First-principles data

[B2GP-PLYP-D3(BJ)//ωB97X-D3(BJ)] gas-phase dissociation Ta(NtBu)(NEtMe)3 → Ta(NEtMe)3 + NtBu (remark: not checked against measurements): BDE(0 K) = 6.50 eV
[ωB97M-V//ωB97X-D3(BJ)] gas-phase dissociation Ta(NtBu)Br3 → TaBr3 + NtBu (remark: not checked against measurements; a ground state's spin is unsure): BDE(0 K) = 6.26 eV
[CCSD(T)//ωB97X-D3(BJ)] the gas-phase dissociation HCO → CH + O (remark: not checked against measurements): BDE(0 K) = 8.17 eV
[ωB97M-V//ωB97X-D3(BJ)] gas-phase dissociation InH3(OMe2) → InH2(OMe2) + H (remark: not checked against measurements): BDE(0 K) = 3.16 eV
[ωB97M-V//ωB97X-D3(BJ)] gas-phase dissociation SiH2(NMe3) → SiH(NMe3) + H (remark: not checked against measurements): BDE(0 K) = 3.38 eV
[r2SCAN-D4//ωB97X-D3(BJ)] dimer-to-monomer reaction (TaF5)2 → TaF5 + TaF5 in the vapor phase (remark: not checked against measurements): BDE(0 K) = 1.13 eV
[r2SCAN-D4//ωB97X-D3(BJ)] gas-phase dissociation Al(EtCp)Me → Al(EtCp) + CH3 (remark: not checked against measurements): BDE(0 K) = 1.15 eV
[B2GP-PLYP-D3(BJ)//ωB97X-D3(BJ)] gas-phase dissociation SiH3(SiMe3) → SiH3 + SiMe3 (remark: not checked against measurements): BDE(0 K) = 3.31 eV
[B2GP-PLYP-D3(BJ)//ωB97X-D3(BJ)] gas-phase dissociation InMe3(PMe3) → InMe3 + PMe3 (remark: not checked against measurements): BDE(0 K) = 0.81 eV
[B2GP-PLYP-D3(BJ)//ωB97X-D3(BJ)] the gas-phase dissociation CoMe(CO)2 → CoMe(CO) + CO (remark: not checked against measurements): BDE(0 K) = 0.75 eV
[r2SCAN-D4//ωB97X-D3(BJ)] gas-phase dissociation Ge(OH)(dmap) → Ge(dmap) + OH, dmap: 1-dimethylamino-2-propoxo (remark: not checked against measurements): BDE(0 K) = 4.28 eV
[r2SCAN-D4//ωB97X-D3(BJ)] gas-phase dissociation Mo(NtBu)F2 → MoF2 + NtBu (remark: not checked against measurements): BDE(0 K) = 4.84 eV